Within r²SCAN+U, NiMnTeO6 [P42nm] (at 600 K) is found to have a cutoff frequency for 50% of the phonon heat transport in 100 nm grains of 120 1/cm and a cutoff frequency for 90% of the phonon heat transport in 100 nm grains of 247 1/cm. tungsten diselenide [P-6m2] was studied in r²SCAN and r²SCAN+rVV10, where its maximum polar LO phonon wavenumber equals 310 1/cm. Within r²SCAN+rVV10, MgZnTeSe [R3m] is found to have a √⟨u_c²⟩ of Mg at 298 K of 0.127 Å, a root-mean-square displacement of magnesium perpendicular to the c axis at 298 K of 0.125 Å, a √⟨u_c²⟩ of Zn at 298 K of 0.128 Å, a root-mean-square displacement of zinc perpendicular to the c axis at 298 K of 0.124 Å, a √⟨u_c²⟩ of Te at 298 K of 0.111 Å and a root-mean-square displacement of tellurium perpendicular to the c axis at 298 K of 0.109 Å. MgGaCrS<sub>4</sub> [Imma] (300 K) was studied in DFT (r2SCAN), where its median mean free path of heat-carrying phonons equals 99 nm, its median heat-carrier speed equals 3.6 km s⁻¹ and its median lifetime of the phonons responsible for heat conduction equals 22 ps. RbY<sub>2</sub>CuS<sub>4</sub> [Cmcm] was studied in DFT (r2SCAN), where its √⟨u²⟩ per Cartesian component for Rb at 0 K equals 0.049 Å, its √⟨u²⟩ per Cartesian component for Y at 0 K equals 0.040 Å, its √⟨u²⟩ per Cartesian component for Cu at 0 K equals 0.051 Å and its √⟨u²⟩ per Cartesian component for S at 0 K equals 0.052 Å. Within DFT (r2SCAN), ZrTi<sub>2</sub>Pt<sub>4</sub>Sb<sub>4</sub> [I-42m] (remark: signs depend on the cell's orientation) is found to have a piezoelectric charge coefficient d14 of -3.7 pC/N and a piezoelectric charge coefficient d36 of -2.5 pC/N. Within r²SCAN + spin-orbit coupling, holes in the valence band of gallium(III) sulfide [I4<sub>1</sub>md] is found to have a maximum power factor per unit relaxation time (PF/τ) at 300 K of 14 ×10¹⁰ W/(m K² s), a maximum power factor per unit relaxation time (PF/τ) at 600 K of 33 ×10¹⁰ W/(m K² s) and a maximum power factor per unit relaxation time (PF/τ) at 900 K of 43 ×10¹⁰ W/(m K² s). Ba<sub>3</sub>SrSi<sub>2</sub> [Pmc2<sub>1</sub>] was studied in DFT (r2SCAN), where its high-frequency relative permittivity equals 15.2, its ε<sub>ion</sub> equals 14.9, its refractive index (RI) equals 3.90, its birefringence Δn equals 0.141, its sub-bandgap reflectance equals 0.350 and its electronic polarisability equals 44.3 Å³ per formula unit.